Computed values

Within DFT-PBEsol, the point defect Sc_{In} (site 1 of 2) in In2GaAlS6 [R3] (1 in every 6 substituted) is found to have an a of 6.300 Å, a c-axis lattice parameter of 17.11 Å, an average distance from the dopant site to its 6 nearest neighbors of 2.568 Å and a ΔV/V (per-atom volumes) of -0.374 %.